Simulation summary

amorphous In-Ga-Zn-O (In:Ga:Zn = 1:1:2), O atom (of a hydroxyl; neighbours Zn at 1.94 Å (which has 4 O), Zn at 2.14 Å (5 O), Zn at 2.16 Å (4 O); H at 0.967 Å; 0.97 Å from the defect) at interstitial H (charge +1; as a hydroxyl; nearest metals Zn at 2.5 Å, Zn at 2.6 Å, Zn at 2.6 Å, Zn at 2.9 Å and Zn at 3.0 Å)
functional: LAK with a full core hole on r²SCAN geometries
remark: such values missed their lab check; a learned potential made the glass; includes a lasting rearrangement of the glass
shift of the onset of the O K-edge absorption (relative to the same atom without the defect): 0.94 eV
shift of the centroid of the O K-edge absorption (relative to the same atom without the defect): 1.03 eV

non-crystalline In-Zn oxide of metal composition In:Zn = 2:1, O atom (neighbours Zn at 1.83 Å (which has 3 O), Zn at 1.97 Å (5 O), In at 2.04 Å (4 O); 2.59 Å from the defect) at an O vacancy (charge +2; the missing O was bonded to 1 In and 3 Zn; nearest metals Zn at 1.9 Å, Zn at 2.3 Å, Zn at 2.4 Å, In at 2.5 Å and In at 3.3 Å)
functional: r²SCAN with half a core hole
remark: such values missed their lab check; a learned potential made the glass
shift of the onset of the O K-edge absorption (relative to the same atom without the defect): 0.14 eV
shift of the centroid of the O K-edge absorption (relative to the same atom without the defect): -0.30 eV

amorphous In-Ga-Zn-O (In:Ga:Zn = 10:1:1), O atom (of a hydroxyl; neighbours Zn at 2.05 Å (which has 5 O), In at 2.26 Å (6 O), In at 2.27 Å (6 O); H at 0.968 Å; 0.97 Å from the defect) at interstitial H (charge +1; as a hydroxyl; nearest metals Zn at 2.5 Å, In at 2.7 Å, In at 2.8 Å, In at 2.8 Å and In at 3.4 Å)
functional: LAK with a full core hole on r²SCAN geometries
remark: such values missed their lab check; a learned potential made the glass
shift of the onset of the O K-edge absorption (relative to the same atom without the defect): 1.84 eV
shift of the centroid of the O K-edge absorption (relative to the same atom without the defect): 0.95 eV

amorphous In-Ga-Zn-O (In:Ga:Zn = 2:3:1), O atom (neighbours Ga at 1.96 Å (which has 4 O), In at 2.22 Å (5 O), In at 2.27 Å (5 O), In at 2.30 Å (6 O); 2.42 Å from the defect) at an O vacancy (charge +2; the missing O was bonded to 4 In; nearest metals In at 2.2 Å, In at 2.4 Å, In at 2.6 Å, Ga at 2.7 Å and In at 2.8 Å)
functional: LAK with a full core hole on r²SCAN geometries
remark: such values missed their lab check; a learned potential made the glass
shift of the onset of the O K-edge absorption (relative to the same atom without the defect): 0.14 eV
shift of the centroid of the O K-edge absorption (relative to the same atom without the defect): 0.01 eV

non-crystalline Ga-Zn oxide of metal composition Ga:Zn = 1:1, O atom (of those within 4 Å) whose 1s level changes most at an O vacancy (charge 0)
functional: LAK with a full core hole on r²SCAN geometries
remark: such values missed their lab check; a learned potential made the glass; some sites include a lasting rearrangement of the glass
shift of the onset of the O K-edge absorption (relative to the same atom without the defect, mean over the 4 sites where it's bonded to 3 Ga): -0.51 eV
shift of the onset of the O K-edge absorption (relative to the same atom without the defect, mean over the 6 sites where it's bonded to 1 Ga and 2 Zn): -0.34 eV
shift of the onset of the O K-edge absorption (relative to the same atom without the defect, mean over the 5 sites where it's bonded to 1 Ga and 3 Zn): 0.16 eV
shift of the centroid of the O K-edge absorption (relative to the same atom without the defect, mean over 32 sites): 0.04 eV
shift of the centroid of the O K-edge absorption (relative to the same atom without the defect, lowest of 32 sites): -0.46 eV
shift of the centroid of the O K-edge absorption (relative to the same atom without the defect, highest of 32 sites): 0.55 eV

amorphous In-Ga-Zn-O (In:Ga:Zn = 3:2:1), O atom (neighbours Ga at 1.92 Å (which has 3 O), In at 2.13 Å (6 O), In at 2.16 Å (5 O); 3.0 Å from the defect) at an O vacancy (charge 0; the missing O was bonded to 3 In and 1 Ga; nearest metals Ga at 1.4 Å, In at 1.8 Å, In at 2.3 Å, In at 2.9 Å and Ga at 3.7 Å)
functional: LAK with a full core hole on r²SCAN geometries
remark: such values missed their lab check; a learned potential made the glass; the structure isn't a minimum in HSE06
shift of the onset of the O K-edge absorption (relative to the same atom without the defect): -0.59 eV
shift of the centroid of the O K-edge absorption (relative to the same atom without the defect): 0.23 eV

amorphous In-Ga-Zn-O (In:Ga:Zn = 1:4:1), O atom (neighbours Ga at 1.86 Å (which has 4 O), Ga at 1.96 Å (3 O), In at 2.14 Å (6 O); 2.28 Å from the defect) at an O vacancy (charge 0; the missing O was bonded to 3 Ga; nearest metals Ga at 1.2 Å, Ga at 1.7 Å, Ga at 3.0 Å, Zn at 3.1 Å and Ga at 3.5 Å)
functional: LAK with a full core hole on r²SCAN geometries
remark: such values missed their lab check; a learned potential made the glass
shift of the onset of the O K-edge absorption (relative to the same atom without the defect): 0.12 eV
shift of the centroid of the O K-edge absorption (relative to the same atom without the defect): -0.30 eV

amorphous In-Ga-Zn-O (In:Ga:Zn = 3:1:1), O atom (of a hydroxyl; neighbours Zn at 1.96 Å (which has 4 O), Zn at 2.06 Å (4 O), In at 2.22 Å (6 O); H at 0.984 Å; 0.98 Å from the defect) at interstitial H (charge +1; as a hydroxyl; nearest metals Zn at 2.4 Å, Zn at 2.4 Å, In at 2.7 Å, In at 2.9 Å and Ga at 3.0 Å)
functional: LAK with a full core hole on r²SCAN geometries
remark: such values missed their lab check; a learned potential made the glass
shift of the onset of the O K-edge absorption (relative to the same atom without the defect): 2.11 eV
shift of the centroid of the O K-edge absorption (relative to the same atom without the defect): 1.06 eV

amorphous Ga-Zn oxide (Ga:Zn = 5:1), O atom (neighbours Ga at 1.91 Å (which has 4 O), Zn at 2.03 Å (4 O), Ga at 2.13 Å (5 O), Ga at 2.21 Å (5 O); 3.1 Å from the defect) at an O vacancy (charge +2; the missing O was bonded to 2 Ga and 1 Zn; nearest metals Zn at 2.2 Å, Ga at 2.4 Å, Ga at 2.9 Å, Zn at 3.3 Å and Ga at 3.3 Å)
functional: r²SCAN with half a core hole
remark: such values missed their lab check; a learned potential made the glass; includes a lasting rearrangement of the glass
shift of the onset of the O K-edge absorption (relative to the same atom without the defect): -0.21 eV
shift of the centroid of the O K-edge absorption (relative to the same atom without the defect): -0.32 eV

non-crystalline Ga-Zn oxide of metal composition Ga:Zn = 1:2, O atom (neighbours Zn at 1.92 Å (which has 4 O), Zn at 1.93 Å (4 O), Zn at 2.02 Å (3 O), Zn at 2.06 Å (5 O); 3.53 Å from the defect) at an O vacancy (charge 0; the missing O was bonded to 1 Ga and 3 Zn; nearest metals Zn at 1.7 Å, Zn at 1.8 Å, Zn at 1.9 Å, Ga at 3.0 Å and Zn at 3.2 Å)
functional: LAK with a full core hole on r²SCAN geometries
remark: such values missed their lab check; a learned potential made the glass; includes a lasting rearrangement of the glass
shift of the onset of the O K-edge absorption (relative to the same atom without the defect): -0.24 eV
shift of the centroid of the O K-edge absorption (relative to the same atom without the defect): 0.10 eV

amorphous Ga-Zn oxide (Ga:Zn = 2:1), O atom (of a hydroxyl; neighbours Ga at 1.88 Å (which has 5 O), Zn at 1.90 Å (4 O); H at 0.989 Å; 0.99 Å from the defect) at interstitial H (charge +1; as a hydroxyl; nearest metals Ga at 2.4 Å, Zn at 2.5 Å, Zn at 2.6 Å, Ga at 2.7 Å and Ga at 3.0 Å)
functional: LAK with a full core hole on r²SCAN geometries
remark: such values missed their lab check; a learned potential made the glass; includes a lasting rearrangement of the glass
shift of the onset of the O K-edge absorption (relative to the same atom without the defect): 1.46 eV
shift of the centroid of the O K-edge absorption (relative to the same atom without the defect): 1.18 eV

amorphous In-Ga oxide (In:Ga = 2:1), O atom (neighbours Ga at 1.89 Å (which has 4 O), Ga at 1.94 Å (4 O), In at 2.39 Å (6 O); 3.24 Å from the defect) at an O vacancy (charge 0; the missing O was bonded to 1 In and 2 Ga; nearest metals In at 1.7 Å, Ga at 1.8 Å, Ga at 2.5 Å, Ga at 3.3 Å and In at 3.4 Å)
functional: r²SCAN with half a core hole
remark: such values missed their lab check; a learned potential made the glass; includes a lasting rearrangement of the glass
shift of the onset of the O K-edge absorption (relative to the same atom without the defect): 0.21 eV
shift of the centroid of the O K-edge absorption (relative to the same atom without the defect): -0.29 eV

amorphous In-Zn oxide (In:Zn = 1:2), O atom (neighbours Zn at 2.00 Å (which has 4 O), Zn at 2.01 Å (4 O), Zn at 2.06 Å (4 O), In at 2.06 Å (4 O); 2.26 Å from the defect) at an O vacancy (charge +2; the missing O was bonded to 2 In and 2 Zn; nearest metals Zn at 2.2 Å, In at 2.5 Å, In at 2.6 Å, Zn at 2.7 Å and Zn at 3.1 Å)
functional: r²SCAN with a full core hole
remark: such values missed their lab check; a learned potential made the glass
shift of the onset of the O K-edge absorption (relative to the same atom without the defect): -0.53 eV
shift of the centroid of the O K-edge absorption (relative to the same atom without the defect): -0.33 eV